Calculated properties

With transition-state theory on rev-vdW-DF2//r2SCAN+rVV10, we obtain for pentanenitrile adsorbed on clean Ru(0001) surface (1.01 nm² cell) (remark: this method missed its lab check on desorption) an Arrhenius activation energy of molecular desorption at 250 °C of 2.15 eV, a base-10 logarithm of the rate constant for desorption of the intact molecule in s⁻¹ at 150 °C of -6.9, a base-10 logarithm of the rate constant for desorption of the intact molecule in s⁻¹ at 250 °C of -1.9, a base-10 logarithm of the rate constant for desorption of the intact molecule in s⁻¹ at 350 °C of 1.4 and a base-10 logarithm of the rate constant for desorption of the intact molecule in s⁻¹ at 450 °C of 3.7.
Calculations on a regular Si-Si bond with added 2 F near the interface of SiO2 on Si(001) (0.2 Å into the amorphous SiO2 from interface 2) with HSE06 (remark: one site in one model; not checked against measurements) yield a binding energy (positive if bound) relative to 2 separate atoms of interstitial F 7.0 Å into the Si (Fermi level at the VBM of Si) of 2.49 eV, a binding energy (positive if bound) relative to 2 separate atoms of interstitial F 7.0 Å into the Si (Fermi level at mid-gap of Si) of 3.62 eV and a binding energy (positive if bound) relative to 2 separate atoms of interstitial F 7.0 Å into the Si (Fermi level at the CBM of Si) of 3.60 eV.